Task: estimate the PBEsol ΔSCF on HSE06 geometries result for an O atom (bonded to 3 Al at 1.70 to 2.01 Å; 2.6 Å from the defect's centre; 2.9 Å into the amorphous Al2O3 from the interface at the N face (000-1) of Al0.25Ga0.75N) at an O vacancy (charge 0; 1.1 Å into the amorphous Al2O3 from the interface at the N face (000-1) of Al0.25Ga0.75N) in a stack of Al2O3 on Al0.25Ga0.75N(0001) (remark: atoms' shifts narrowly missed their lab check; one small model of the interface; the glass has partly ordered; atoms move off their sites).
Answer: ΔEB(O 1s) referenced to the average line position inside the a-Al₂O₃ layer without the defect -0.10 eV, initial-state part of ΔEB(O 1s) w.r.t. the mean EB of interior sites in amorphous Al₂O₃ with the defect absent -0.27 eV and final-state shift ΔEFS(O 1s) vs. the mean line inside a-Al₂O₃ without the defect 0.17 eV

Task: estimate the optB88-vdW//r2SCAN+rVV10 result for the reaction O-H* + HfCl4 → O-HfCl3* + HCl at a full inhibitor layer of bis(dimethylamino)dimethylsilane (bound by SiMe2(NMe2)2 + H* → SiC4H12N* + C2H7N; 0.7 per nm²) on methylated amorphous SiO2 (a model of SiOCH), with 2.8 Si-CH3 and 1.4 OH per nm² (1.45 nm² cell) (remark: not checked against measurements; one patch of a glass that a learned potential made; the slab may have a lower form).
Answer: ETS − E(separated reactants) 0.06 eV, activation barrier relative to the adsorbed state 0.72 eV, ETS(inhibited) − ETS(uninhibited), each at its best site 0.45 eV, reaction energy to the adsorbed products, relative to the separated reactants -0.26 eV and ΔE_rxn (separated reactants → separated products) 0.12 eV

Q: What does LDA give for rutile-phase TiO₂ containing 2 Sc and 2 Sb in place of Ti atoms per 8 formula units (stress-free C2/m cell, most stable ordering found, in the frame of the ideal rutile cell with a ≤ b) (remark: not checked against measurements)?
A: The lattice constant a is 4.627 angstrom, the cell length b is 4.627 angstrom, the lattice constant c is 3.032 angstrom, the V per formula unit is 32.45 Å3 and the greatest deviation of any interaxial angle from 90° is 1.4 deg.

Task: estimate the transition-state theory on r2SCAN+rVV10 result for the reaction Hf(NMe2)4 → C8H23HfN4* + H* (by C-H scission; Hf(NMe2)4 = tetrakis(dimethylamido)hafnium) at a full inhibitor layer of methanesulfonic acid (bound by MeSO3H → CH3SO3* + ½ H2; 6.1 per nm²), less one molecule per cell, on bare W(110) surface (in-plane cell area 1.48 nm², pressure of the gas 10 Pa) (remark: not checked against measurements; a lower path may exist; an unconfirmed saddle; the inhibitors move aside, over an unknown barrier; with estimated vibrations).
Answer: log10 of the reaction probability per impingement at T = 250 °C -18.2

Task: estimate the HSE06 result for a defect pair of H at an interstitial site and H at an interstitial site in α-Al₂O₃ (R3̄c, No. 167) (charge +1, spin 1/2, about C1 symmetry, nucleus: O with 1 H at 1.06 Å and 4 Al at 1.91 to 2.15 Å, 2.14 Å from the atom with the most spin) (remark: this charge is never the stable one).
Answer: ¹⁷O Fermi contact term -49.8 MHz, ¹⁷O dipolar hyperfine coupling T (A∥ = a_iso + 2T) -19.1 MHz, ¹⁷O nuclear quadrupole coupling e²Qq/h -4.64 MHz, EFG asymmetry parameter η 0.48, Voronoi spin population of the atom 0.104 electrons and l = 0 projected spin population in the atom's PAW sphere 0.006 electrons

Task: estimate the r2SCAN-D4//ωB97X-D3(BJ) result for Pt(PF₃)₃⁻ formation through loss of neutral PF₃ in DEA to gaseous Pt(PF₃)₄ (remark: not checked against measurements).
Answer: 0 K thermochemical threshold energy -0.44 eV

Task: estimate the optB88-vdW on rev-vdW-DF2 geometries result for an ordered monolayer of the phosphonic acid C8H19O3P (R-PO(OH)2 → RPO3H* + H*, R = octyl, H* on a surface anion) on pristine (1̄11) facet of monoclinic-phase ZrO₂ (packing density 2.25 molecules/nm², 1 per supercell) (remark: not checked against measurements; protons moved, so the layer isn't quite the equation's product).
Answer: reaction energy per molecule relative to the uncoated surface and gas-phase molecules (negative = favorable) -4.17 eV

Task: estimate the transition-state theory on ωB97M-V//PBE0-D3(BJ) result for the gas-phase reaction VEt4 + H2O → VEt3(OH) + C2H6 (remark: not checked against measurements; the barrier from the reactants' complex may be much higher).
Answer: log10 of the pseudo-first-order rate constant in s⁻¹ at 100 Pa of co-reactant and 200 °C -2.4, log10 of the pseudo-first-order rate constant in s⁻¹ at 100 Pa of co-reactant and 300 °C -1.6 and log10 of the pseudo-first-order rate constant in s⁻¹ at 100 Pa of co-reactant and 400 °C -1.1